Relaxed structures from a DFT study of these cases:
- (cyclopentadienyl)tris(dimethylamido)hafnium adsorbed on a full inhibitor layer of 1-octanethiol (bound by OctSH → C8H17S* + ½ H2; 5.7 per nm²) on bare Ru(0001)
- the reaction HfCp(NMe2)3 → C11H22HfN3* + H* (by C-H scission; HfCp(NMe2)3 = (cyclopentadienyl)tris(dimethylamido)hafnium) at a full inhibitor layer of 1-octanethiol (bound by OctSH → C8H17S* + ½ H2; 5.7 per nm²) on bare Ru(0001)
- the reaction HfCp(NMe2)3 → Hf(C5H5)(NMe2)2* + NMe2* (HfCp(NMe2)3 = (cyclopentadienyl)tris(dimethylamido)hafnium) at a full inhibitor layer of 1-octanethiol (bound by OctSH → C8H17S* + ½ H2; 5.7 per nm²) on bare Ru(0001)
- the reaction [C8H17S]* + HfCp(NMe2)3 → NMe2* + [C8H17S]Hf(C5H5)(NMe2)2 (HfCp(NMe2)3 = (cyclopentadienyl)tris(dimethylamido)hafnium) at a full inhibitor layer of 1-octanethiol (bound by OctSH → C8H17S* + ½ H2; 5.7 per nm²) on bare Ru(0001)
- (cyclopentadienyl)tris(dimethylamido)hafnium adsorbed on a full inhibitor layer of 1-octanethiol (bound by OctSH → C8H17S* + ½ H2; 5.7 per nm²), less one molecule per cell, on bare Ru(0001)
- the reaction HfCp(NMe2)3 → C11H22HfN3* + H* (by C-H scission; HfCp(NMe2)3 = (cyclopentadienyl)tris(dimethylamido)hafnium) at a full inhibitor layer of 1-octanethiol (bound by OctSH → C8H17S* + ½ H2; 5.7 per nm²), less one molecule per cell, on bare Ru(0001)
- the reaction [C8H17S]* + HfCp(NMe2)3 → NMe2* + [C8H17S]Hf(C5H5)(NMe2)2 (HfCp(NMe2)3 = (cyclopentadienyl)tris(dimethylamido)hafnium) at a full inhibitor layer of 1-octanethiol (bound by OctSH → C8H17S* + ½ H2; 5.7 per nm²), less one molecule per cell, on bare Ru(0001)
- the reaction HfCp(NMe2)3 → Hf(C5H5)(NMe2)2* + NMe2* (HfCp(NMe2)3 = (cyclopentadienyl)tris(dimethylamido)hafnium) at a full inhibitor layer of 1-octanethiol (bound by OctSH → C8H17S* + ½ H2; 5.7 per nm²), less one molecule per cell, on bare Ru(0001)

They can include metastable forms and reference structures, such as a clean host or a free molecule. Learned potentials proposed many of the starting structures, and made any amorphous part.

A slab (C75H159HfN3Ru100S8), relaxed in r2SCAN+rVV10 with the first 50 atoms held:
346
Lattice="13.485 0 0 -6.7425 11.6784 0 0 0 37.5" pbc="T T F"
Ru 0 1.557 6
Ru 2.697 1.557 6
Ru 5.394 1.557 6
Ru 8.091 1.557 6
Ru 10.788 1.557 6
Ru -1.349 3.893 6
Ru 1.348 3.893 6
Ru 4.045 3.893 6
Ru 6.742 3.893 6
Ru 9.439 3.893 6
Ru -2.697 6.229 6
Ru 0 6.229 6
Ru 2.697 6.229 6
Ru 5.394 6.229 6
Ru 8.091 6.229 6
Ru -4.046 8.564 6
Ru -1.349 8.564 6
Ru 1.348 8.564 6
Ru 4.045 8.564 6
Ru 6.742 8.564 6
Ru -5.394 10.9 6
Ru -2.697 10.9 6
Ru 0 10.9 6
Ru 2.697 10.9 6
Ru 5.394 10.9 6
Ru 1.348 0.779 8.126
Ru 4.045 0.779 8.126
Ru 6.742 0.779 8.126
Ru 9.439 0.779 8.126
Ru 12.136 0.779 8.126
Ru 0 3.114 8.126
Ru 2.697 3.114 8.126
Ru 5.394 3.114 8.126
Ru 8.091 3.114 8.126
Ru 10.788 3.114 8.126
Ru -1.349 5.45 8.126
Ru 1.348 5.45 8.126
Ru 4.045 5.45 8.126
Ru 6.742 5.45 8.126
Ru 9.439 5.45 8.126
Ru -2.697 7.786 8.126
Ru 0 7.786 8.126
Ru 2.697 7.786 8.126
Ru 5.394 7.786 8.126
Ru 8.091 7.786 8.126
Ru -4.046 10.121 8.126
Ru -1.349 10.121 8.126
Ru 1.348 10.121 8.126
Ru 4.045 10.121 8.126
Ru 6.742 10.121 8.126
Ru -0.005 1.549 10.244
Ru 5.404 1.545 10.235
Ru 2.695 1.558 10.235
Ru 8.088 1.557 10.236
Ru -1.349 3.902 10.247
Ru 4.037 3.886 10.243
Ru 6.755 3.902 10.242
Ru 9.445 3.892 10.236
Ru 0.002 6.237 10.242
Ru 5.399 6.232 10.243
Ru 8.094 6.234 10.246
Ru 4.046 8.57 10.241
Ru -5.405 10.895 10.248
Ru -2.707 10.905 10.229
Ru -0.006 10.903 10.236
Ru 2.709 10.911 10.241
Ru 5.398 10.892 10.232
Ru 10.791 1.553 10.254
Ru 1.362 3.891 10.259
Ru -2.691 6.231 10.253
Ru 2.686 6.247 10.26
Ru -4.046 8.571 10.253
Ru -1.331 8.56 10.267
Ru 1.349 8.551 10.277
Ru 6.744 8.561 10.253
Ru 1.347 0.734 12.336
Ru 4.046 0.775 12.294
Ru 6.724 0.8 12.329
Ru 9.449 0.765 12.321
Ru 12.145 0.783 12.329
Ru -0.011 3.074 12.303
Ru 2.687 3.119 12.328
Ru 5.385 3.132 12.288
Ru 8.113 3.118 12.295
Ru 10.792 3.142 12.306
Ru -1.371 5.431 12.317
Ru 1.392 5.418 12.327
Ru 4.046 5.423 12.299
Ru 6.74 5.456 12.329
Ru 9.435 5.453 12.319
Ru -2.735 7.794 12.328
Ru 2.743 7.789 12.347
Ru 5.423 7.801 12.317
Ru 8.081 7.822 12.343
Ru -4.052 10.124 12.282
Ru -1.369 10.138 12.316
Ru 1.347 10.138 12.29
Ru 4.06 10.148 12.314
Ru 6.779 10.141 12.285
Ru 0.007 7.808 12.559
S 8.063 1.631 14.046
S 5.326 4.633 14.047
S -0.005 6.023 14.015
S -0.003 9.622 14.048
S 2.707 1.307 14.102
S -1.238 2.262 14.12
S 9.429 6.977 14.052
S 4.201 8.669 14.067
H -3.275 11.042 15.313
H 0.027 0.731 15.441
H 6.558 9.969 15.538
C 3.021 0.306 15.642
H 7.335 3.3 15.577
C -0.605 1.576 15.722
C 7.882 2.368 15.737
H 9.83 3.256 15.747
H -0.607 11.118 15.747
C 4.885 4.477 15.83
H -3.021 5.77 15.799
C -0.109 6.324 15.828
C 9.695 6.549 15.819
C 4.545 9.238 15.801
C -0.086 10.158 15.808
H 1.886 10.973 15.821
H 3.794 4.476 15.875
H 1.882 7.119 15.937
H -0.692 7.242 15.929
H 4.068 10.219 15.862
H 4.853 1.329 15.992
H 1.017 2.95 15.954
H 2.049 0.104 16.099
H 5.248 3.495 16.135
H -0.694 5.493 16.231
H 6.52 5.792 16.243
H 8.76 6.103 16.171
H -2.527 8.236 16.163
H 6.471 8.331 16.164
C 6.002 9.32 16.226
H 11.999 1.202 16.253
H 7.264 1.677 16.319
H -0.725 9.45 16.343
C 9.222 2.614 16.395
H 3.996 8.548 16.45
H 1.791 9.331 16.432
C 1.281 10.299 16.44
C 3.922 1.125 16.537
H 9.762 1.662 16.478
C 0.143 2.617 16.529
H 1.737 5.456 16.484
C 1.241 6.433 16.505
H 4.952 6.498 16.569
H 3.449 2.101 16.696
H -0.499 3.495 16.662
C 5.528 5.572 16.658
C -3.368 7.737 16.658
H -4.176 8.475 16.695
H 8.594 4.225 17.688
C 6.038 9.861 17.66
H 5.661 10.892 17.657
H 1.173 1.193 17.788
C 9.066 3.237 17.779
H -5.36 10.417 17.847
H -1.934 11.263 17.776
H 7.424 0.128 17.859
C 4.237 0.513 17.894
C 0.567 2.1 17.9
H 11.07 4.007 17.945
C 1.07 6.915 17.942
H 0.617 7.914 17.931
C 1.182 10.829 17.867
H -2.265 6.46 17.993
H 3.189 11.609 17.978
C 5.681 5.157 18.114
C -2.973 7.296 18.064
H 5.92 1.807 18.231
H 2.248 3.422 18.159
H 6.234 4.211 18.153
H 3.11 7.555 18.206
H 5.316 9.291 18.262
H 3.303 0.233 18.399
H 8.377 2.626 18.379
H 7.355 6.454 18.45
H -1.455 8.778 18.405
H 7.755 8.804 18.436
C 7.374 9.832 18.394
H -0.326 1.799 18.465
C 10.387 3.37 18.523
H 0.347 6.269 18.46
H 0.533 10.171 18.461
H 10.866 2.382 18.573
H 4.699 4.95 18.556
H -3.857 6.896 18.58
H 3.019 9.986 18.614
C 2.526 10.965 18.57
C 1.343 3.131 18.709
C 2.36 6.961 18.747
C 5.008 1.499 18.761
H 0.74 4.044 18.801
H 2.774 5.95 18.829
H 4.413 2.414 18.871
C -2.349 8.394 18.912
C 6.414 6.19 18.953
H 5.828 7.117 19.003
H -3.039 9.242 18.991
C 7.215 10.376 19.813
H 6.839 11.406 19.761
H 8.647 0.841 19.916
C 10.239 3.926 19.932
H 9.803 4.932 19.888
H 6.01 0.08 20.031
H 2.333 1.732 20.017
H 1.719 8.549 20.044
C 2.386 11.534 19.974
C 5.384 0.975 20.135
C 1.727 2.644 20.1
C 2.161 7.549 20.137
H 11.143 0.598 20.15
H -1.219 4.614 20.155
H -1.298 7.039 20.211
H -4.223 10.938 20.204
H 7.323 4.78 20.29
C -1.963 7.908 20.303
H 6.427 9.8 20.318
H 6.999 2.363 20.444
H 3.395 3.977 20.388
C 6.72 5.694 20.356
H 4.183 8.234 20.392
H 9.52 3.308 20.488
H 0.816 2.353 20.641
H -0.387 9.33 20.647
H 1.697 10.902 20.553
H 4.478 0.646 20.661
H -1.485 2.974 20.712
C -1.931 3.977 20.698
H 1.423 6.946 20.684
H 8.372 7.019 20.713
C -5.019 10.351 20.68
C 3.698 11.664 20.732
H -2.862 7.543 20.819
H -4.637 9.325 20.754
H 4.17 10.678 20.827
C 2.478 3.685 20.918
H 5.785 5.399 20.85
C 6.11 2.008 20.983
H 1.868 4.596 20.984
C 3.443 7.643 20.951
H 5.472 2.891 21.112
H 3.879 6.643 21.065
C 7.445 6.714 21.218
C -1.289 8.969 21.16
H 6.836 7.623 21.303
H -1.95 9.839 21.251
H 1.073 0.238 21.998
H 9.797 1.59 22
C 10.258 0.602 22.113
C -2.073 4.486 22.126
H -2.52 5.488 22.109
C -5.279 10.896 22.079
H 7.193 0.617 22.199
H 2.803 9.268 22.195
H 12.293 1.314 22.337
C 6.529 1.475 22.345
H 3.485 2.339 22.262
C 2.835 3.22 22.323
H -0.025 5.16 22.346
C 3.237 8.27 22.323
H 8.422 5.307 22.508
H -0.24 7.609 22.454
C -0.909 8.472 22.548
H 7.405 10.306 22.542
C 7.779 6.189 22.606
H 5.268 8.976 22.594
H -3.261 11.523 22.576
H 9.541 0.002 22.686
H 8.073 2.954 22.688
H 10.705 3.846 22.668
H 4.44 4.64 22.663
H 1.925 2.887 22.835
C 11.557 0.726 22.892
H 5.646 1.087 22.866
C -0.747 4.528 22.871
H 2.494 7.688 22.881
H 0.677 9.901 22.921
H -0.312 3.528 22.95
H -4.097 7.576 23.023
C -4.054 10.888 22.983
C 3.512 4.31 23.141
H 6.859 5.838 23.089
H -1.805 8.101 23.06
C 4.525 8.374 23.128
H -3.648 9.878 23.082
H 5.256 11.423 23.076
C 7.216 2.52 23.21
H 2.863 5.185 23.238
H 4.964 7.387 23.295
C -0.243 9.549 23.394
H 6.535 3.339 23.452
C 8.459 7.226 23.484
H -0.899 10.416 23.504
H 7.816 8.1 23.624
H 11.407 1.211 23.859
H -0.86 4.923 23.883
H -4.293 11.252 23.985
H 7.578 2.096 24.149
H 3.763 3.967 24.148
H 4.36 8.839 24.102
H 0.713 1.17 24.246
H 0.012 9.185 24.392
H 8.709 6.826 24.468
H 6.606 10.595 24.917
H 4.898 1.997 24.977
C 0.809 1.426 25.312
H -2.354 9.85 25.265
H 5.129 0.295 25.386
H 1.657 2.105 25.42
H -0.107 1.969 25.593
H -4.823 8.937 25.705
C 5.042 1.294 25.812
C 6.633 10.999 25.942
N 0.991 0.242 26.131
H 5.666 11.495 26.115
C -2.803 9.693 26.234
H 6.006 1.552 26.279
H 3.705 3.466 26.502
C -4.106 9.201 26.466
H 6.697 10.156 26.633
N 3.949 1.377 26.757
C 3.873 2.724 27.299
Hf -4.123 11.607 27.321
C -2.196 9.938 27.489
H -1.202 10.33 27.647
H 4.809 3.007 27.804
C -4.31 9.141 27.863
H 3.056 2.809 28.016
H 8.276 8.818 28.366
C -3.127 9.599 28.497
H -0.089 0.961 28.59
N 1.926 0.682 29.082
C 0.576 1.047 29.45
H -2.97 9.676 29.562
H 0.529 2.084 29.816
H 3.86 0.58 29.905
C 2.834 0.817 30.201
H 0.183 0.407 30.256
H 2.84 1.847 30.588
H 2.565 0.156 31.041

A slab (C75H159HfN3Ru100S8), relaxed in r2SCAN+rVV10 with the first 50 atoms held:
346
Lattice="13.485 0 0 -6.7425 11.6784 0 0 0 37.5" pbc="T T F"
Ru 0 1.557 6
Ru 2.697 1.557 6
Ru 5.394 1.557 6
Ru 8.091 1.557 6
Ru 10.788 1.557 6
Ru -1.349 3.893 6
Ru 1.348 3.893 6
Ru 4.045 3.893 6
Ru 6.742 3.893 6
Ru 9.439 3.893 6
Ru -2.697 6.229 6
Ru 0 6.229 6
Ru 2.697 6.229 6
Ru 5.394 6.229 6
Ru 8.091 6.229 6
Ru -4.046 8.564 6
Ru -1.349 8.564 6
Ru 1.348 8.564 6
Ru 4.045 8.564 6
Ru 6.742 8.564 6
Ru -5.394 10.9 6
Ru -2.697 10.9 6
Ru 0 10.9 6
Ru 2.697 10.9 6
Ru 5.394 10.9 6
Ru 1.348 0.779 8.126
Ru 4.045 0.779 8.126
Ru 6.742 0.779 8.126
Ru 9.439 0.779 8.126
Ru 12.136 0.779 8.126
Ru 0 3.114 8.126
Ru 2.697 3.114 8.126
Ru 5.394 3.114 8.126
Ru 8.091 3.114 8.126
Ru 10.788 3.114 8.126
Ru -1.349 5.45 8.126
Ru 1.348 5.45 8.126
Ru 4.045 5.45 8.126
Ru 6.742 5.45 8.126
Ru 9.439 5.45 8.126
Ru -2.697 7.786 8.126
Ru 0 7.786 8.126
Ru 2.697 7.786 8.126
Ru 5.394 7.786 8.126
Ru 8.091 7.786 8.126
Ru -4.046 10.121 8.126
Ru -1.349 10.121 8.126
Ru 1.348 10.121 8.126
Ru 4.045 10.121 8.126
Ru 6.742 10.121 8.126
Ru 5.4 1.548 10.233
Ru 2.695 1.562 10.23
Ru 8.084 1.56 10.237
Ru -1.35 3.902 10.244
Ru 4.038 3.883 10.248
Ru 9.439 3.891 10.238
Ru -2.692 6.233 10.248
Ru 0.004 6.235 10.238
Ru 8.092 6.234 10.23
Ru 4.045 8.569 10.241
Ru -2.708 10.904 10.229
Ru -0.011 10.903 10.233
Ru 2.707 10.91 10.235
Ru 5.398 10.894 10.231
Ru 0 1.549 10.25
Ru 10.794 1.552 10.251
Ru 1.361 3.894 10.264
Ru 6.749 3.908 10.25
Ru 2.69 6.247 10.279
Ru 5.407 6.232 10.254
Ru 1.35 8.543 10.276
Ru -4.05 8.572 10.252
Ru -1.332 8.559 10.27
Ru 6.737 8.559 10.252
Ru -5.405 10.896 10.252
Ru 1.35 0.735 12.344
Ru 4.052 0.777 12.292
Ru 6.723 0.795 12.325
Ru 9.452 0.761 12.314
Ru 12.147 0.784 12.332
Ru -0.018 3.077 12.302
Ru 2.7 3.13 12.333
Ru 5.39 3.149 12.299
Ru 8.109 3.124 12.31
Ru 10.792 3.141 12.304
Ru -1.379 5.431 12.308
Ru 1.393 5.421 12.34
Ru 4.038 5.432 12.276
Ru 9.431 5.449 12.31
Ru -2.741 7.794 12.328
Ru 5.42 7.799 12.327
Ru 8.072 7.816 12.337
Ru -4.053 10.12 12.286
Ru -1.374 10.14 12.317
Ru 1.345 10.137 12.285
Ru 6.778 10.143 12.285
Ru 4.059 10.15 12.305
Ru 6.71 5.449 12.351
Ru 2.739 7.8 12.351
Ru 0.001 7.808 12.568
S 8.09 1.589 14.024
S -0.03 6.017 14.013
S 9.4 6.966 14.032
S -0.006 9.612 14.042
S 2.733 1.395 14.072
S -1.227 2.261 14.128
S 4.208 8.71 14.084
S 5.867 4.354 14.253
H 3.749 5.681 14.451
C 4.419 5.114 15.125
H 0.137 0.785 15.405
H -3.159 11.269 15.398
H 3.828 4.277 15.509
H 6.561 10.173 15.539
C 3.122 0.542 15.679
C -0.538 1.587 15.709
H 9.668 3.371 15.652
H 4.096 10.438 15.714
C 7.962 2.083 15.791
H 7.178 2.845 15.801
C -0.185 6.303 15.825
C 9.545 6.586 15.817
H 5.701 6.678 15.771
C 4.544 9.443 15.765
C -0.125 10.086 15.817
H -0.65 11.046 15.78
H -3.213 5.768 15.867
H -0.782 7.212 15.917
H 1.847 10.895 15.881
H 4.948 1.622 15.982
H 1.029 3.017 15.983
H 1.782 7.137 15.976
H 8.568 6.203 16.128
H -2.636 8.25 16.109
H 2.165 0.342 16.168
H 12.094 1.151 16.239
H -0.77 5.461 16.204
C 4.933 6.035 16.213
H 6.465 8.535 16.156
C 5.993 9.52 16.214
H 7.616 1.207 16.343
H 10.01 1.799 16.348
C 9.272 2.61 16.333
H -0.772 9.358 16.314
C 4.022 1.41 16.532
C 0.158 2.646 16.538
H 1.675 5.46 16.484
C 1.152 6.423 16.524
H 4.118 6.694 16.53
H 3.965 8.836 16.467
H 1.742 9.249 16.463
C 1.229 10.215 16.479
C -3.485 7.785 16.623
H -4.274 8.545 16.647
H 3.534 2.38 16.688
H -0.518 3.498 16.671
H 6.212 4.555 17.131
C 5.487 5.32 17.437
C 9.094 3.182 17.737
H 8.514 4.112 17.679
C 6.015 10.038 17.656
H 5.641 11.07 17.674
H 1.196 1.234 17.807
H -1.855 11.533 17.762
C 4.333 0.792 17.892
C 0.572 2.13 17.914
H 11.026 4.132 17.865
H 4.673 4.783 17.941
H 7.029 6.729 17.938
H -5.376 10.566 17.855
C 1.11 10.723 17.912
H 0.539 11.66 17.925
H -2.378 6.53 17.969
C 0.97 6.873 17.97
C -3.086 7.368 18.033
H 0.449 7.838 17.981
H 3.059 11.635 17.974
H 2.221 3.484 18.206
H 2.953 7.67 18.195
H 5.291 9.455 18.242
H 6.041 2.046 18.289
H 8.495 2.488 18.343
H -1.567 8.857 18.343
H 3.393 0.515 18.388
C 6.14 6.291 18.412
H 7.714 8.948 18.413
C 7.349 9.982 18.39
H -0.323 1.808 18.462
H 10.977 2.497 18.497
C 10.412 3.438 18.454
H 0.305 6.172 18.492
H 0.52 10.015 18.508
H -3.967 6.974 18.557
H 5.457 7.131 18.596
H 3.012 10.01 18.629
C 2.454 10.954 18.587
C 1.317 3.166 18.743
C 2.275 7.001 18.741
C 5.113 1.742 18.792
H 0.694 4.063 18.842
H 2.778 6.027 18.781
H 4.534 2.664 18.921
C -2.455 8.475 18.862
H -3.143 9.323 18.944
H 7.202 4.818 19.574
C 6.529 5.668 19.743
H 9.758 4.968 19.823
C 7.197 10.498 19.818
H -6.65 11.533 19.791
H 8.531 0.811 19.935
C 10.234 3.98 19.865
H 6.046 0.255 20.04
H 2.323 1.771 20.043
C 2.313 11.526 19.989
H 11.044 0.665 20.106
C 1.701 2.671 20.131
H -1.25 4.738 20.116
H -1.392 7.119 20.146
H 1.596 8.52 20.101
C 5.437 1.159 20.159
H 5.633 5.248 20.218
H 8.09 7.069 20.231
C 2.085 7.539 20.152
C -2.055 7.989 20.248
H -4.225 11.005 20.2
H 4.092 8.286 20.348
H 6.405 9.92 20.313
H 9.535 3.331 20.41
H 3.343 4.033 20.423
H 4.506 0.829 20.639
H 7.068 2.501 20.596
C -1.948 4.073 20.645
H -0.473 9.404 20.585
H 1.665 10.87 20.587
C 10.378 0.038 20.714
H 0.794 2.361 20.668
H -1.469 3.085 20.659
C 7.186 6.656 20.698
H 1.394 6.888 20.704
H -4.678 9.397 20.736
C -5.033 10.434 20.676
H -2.95 7.621 20.769
H 4.145 10.748 20.811
H 6.515 7.51 20.857
C 3.389 7.67 20.926
C 2.435 3.718 20.957
H 1.809 4.616 21.036
H 3.859 6.682 21.02
C 6.152 2.138 21.081
C -1.37 9.041 21.105
H 5.525 3.026 21.228
H -2.026 9.912 21.214
H 8.225 5.192 21.877
H 1.115 0.322 22.02
H 9.727 1.645 21.974
C 7.553 6.042 22.042
C 10.21 0.668 22.089
C -2.126 4.566 22.075
H -2.58 5.564 22.059
C -5.27 10.966 22.083
H 2.767 9.279 22.2
H 7.169 0.676 22.272
H 12.245 1.401 22.253
H 3.478 2.377 22.279
C 3.209 8.282 22.308
C 6.499 1.528 22.43
C 2.816 3.248 22.355
H -0.086 5.246 22.352
H -0.319 7.651 22.361
H 6.651 5.624 22.505
C -0.972 8.522 22.481
H 5.243 8.993 22.539
H 7.398 10.395 22.541
H 10.643 3.915 22.593
H 9.124 7.445 22.566
H -3.223 11.498 22.565
H 9.517 0.06 22.685
H 4.393 4.705 22.657
C 11.523 0.823 22.838
H 0.635 9.931 22.829
H 5.588 1.114 22.879
H 1.918 2.9 22.88
H -0.382 3.608 22.936
C -0.819 4.607 22.854
H 2.482 7.689 22.876
H 8.036 2.962 22.966
C 8.205 7.034 22.995
H -1.865 8.157 23.004
C -4.042 10.903 22.979
H 5.234 11.527 23.038
C 4.514 8.385 23.084
H -3.685 9.874 23.078
C 3.493 4.345 23.166
H 4.959 7.398 23.235
H 7.537 7.875 23.203
H 2.825 5.202 23.294
C -0.271 9.576 23.325
C 7.137 2.514 23.398
H -0.915 10.446 23.476
H 6.45 3.328 23.638
H 11.388 1.33 23.795
H -0.96 4.995 23.865
H 8.468 6.567 23.947
H -4.258 11.28 23.982
H 4.369 8.843 24.065
H 3.788 3.998 24.158
H 7.422 2.03 24.335
H 0.016 9.189 24.306
H 0.515 1.009 24.386
H 6.54 10.295 24.643
H 4.698 1.728 24.972
H -2.313 9.678 25.155
H -4.772 8.658 25.324
H 5.105 0.07 25.428
C 0.536 1.079 25.485
C 6.515 10.516 25.722
C 4.884 1.059 25.827
H -0.438 1.485 25.8
H 1.306 1.804 25.756
H 5.508 10.904 25.942
C -2.825 9.421 26.069
N -5.95 11.467 26.101
C -4.122 8.873 26.158
H 5.79 1.434 26.329
H 6.63 9.574 26.259
H 3.303 3.085 26.449
N 3.752 1.031 26.727
Hf -4.272 11.189 27.232
C 3.529 2.368 27.255
C -2.32 9.575 27.383
C -4.426 8.688 27.526
H -1.355 9.983 27.649
H 4.423 2.745 27.775
H 8.136 8.298 27.93
H 2.695 2.377 27.958
C -3.309 9.121 28.285
H 13.228 0.263 28.655
N 1.795 0.163 29.04
H -3.236 9.114 29.362
C 0.438 0.38 29.487
H 3.769 0.191 29.766
H 0.31 1.393 29.9
C 2.743 0.333 30.121
H 6.891 11.352 30.281
H 2.686 1.345 30.549
H -4.173 11.299 30.943
